First-principles data

monoclinic HfO2 (P21/c), interstitial C, charge +4, C1 symmetry | RPBE at r²SCAN's lattice (remark: the structure may be metastable in r2SCAN) | mean separation of the defect's carbon atom from 4 neighbouring oxygen atoms: 1.413 Å